Within r2SCAN+rVV10, Cd2AgKCl6 (space group C2/c, No. 15) is found to have a Cl 3p orbital occupancy per atom of 5.7 and a DOS-weighted average of E − E_VBM over occupied Cl 3p states of -2.32 eV.
Within r2SCAN meta-GGA, Zn2LaSi2 (space group P4/mmm, No. 123) is found to have a worst-axis ρ_0λ of 17.2 ×10⁻¹⁶ Ω m².